We ran r2SCAN+rVV10 on polar orthorhombic (Pca21) ZrO2 with Y on 6.25% of the cation sites and Ta on 6.25% of the cation sites ((001) film at +2% biaxial strain, one quasi-random Zr28Y2Ta2O64 cell, uniform polarization reversal with the polar and spacer layers swapping roles) and found that its average anion displacement during polarization switching, measured against the cations is 0.516 angstrom and its anion effective charge Z_eff averaged over its displacement is -1.89 e.